With PBEsol+DMFT, we obtain for a Cr_Cu center (site 1 of 2) in orthorhombic Cu₃PS₄ (copper(I) tetrathiophosphate) (Pmn2₁) (8.33% Cr) a largest lasting moment of a d shell in the paramagnet of 4.677 μB and a largest instantaneous moment of a d shell of 4.713 μB.
Calculations on wolframite-type indium orthovanadate with PBEsol+DMFT yield a largest lasting moment of a d shell in the paramagnet of 0.036 μB and a largest instantaneous moment of a d shell of 1.454 μB.
Calculations on a Ni_Cd center in chalcopyrite cadmium silicon diarsenide (1 in 8) with PBEsol+DMFT yield a largest lasting moment of a d shell in the paramagnet of 0.558 μB and a largest instantaneous moment of a d shell of 1.036 μB.
Calculations on the (001) surface of NiTi2O5 (Cmcm) (9.8 Å film) with PBEsol+DMFT yield a largest lasting moment of a d shell in the paramagnet of 1.867 μB and a largest instantaneous moment of a d shell of 1.910 μB.
With PBEsol+DMFT, we obtain for cubic Ba₂FeTaO₆ (barium iron tantalate) (Fm3̄m) (remark: not the ground state) a largest lasting moment of a d shell in the paramagnet of 4.716 μB and a largest instantaneous moment of a d shell of 4.743 μB.
Calculations on a V_Fe⁰ center (site 1 of 4) in trigonal Ti₃Fe₈Al (P3m1) (36-atom cell) with PBEsol+DMFT yield a largest lasting moment of a d shell in the paramagnet of 1.313 μB and a largest instantaneous moment of a d shell of 2.153 μB.
With PBEsol+DMFT, we obtain for Mn2B (Fddd) a largest lasting moment of a d shell in the paramagnet of 0.372 μB, a largest instantaneous moment of a d shell of 1.977 μB and a mass enhancement of the quasiparticles of 1.471.
With PBEsol+DMFT, we obtain for rhombohedral Hf₂MnCo₃ (R3̄m) a largest lasting moment of a d shell in the paramagnet of 1.753 μB and a largest instantaneous moment of a d shell of 2.542 μB.
Calculations on Ni8Si (I4/mmm) with PBEsol+DMFT yield a largest lasting moment of a d shell in the paramagnet of 0.195 μB and a largest instantaneous moment of a d shell of 1.025 μB.
Calculations on NbCoP (Pnma) with PBEsol+DMFT yield a largest lasting moment of a d shell in the paramagnet of 0.161 μB, a largest instantaneous moment of a d shell of 1.720 μB and a mass enhancement of the quasiparticles of 1.260.
Calculations on WCo2Pt (Cmcm) with PBEsol+DMFT yield a largest lasting moment of a d shell in the paramagnet of 0.234 μB, a largest instantaneous moment of a d shell of 1.473 μB and a mass enhancement of the quasiparticles of 1.367.
With PBEsol+DMFT, we obtain for Pd3Cu2Sb (P2/m) a largest lasting moment of a d shell in the paramagnet of 0.016 μB, a largest instantaneous moment of a d shell of 0.665 μB and a mass enhancement of the quasiparticles of 1.016.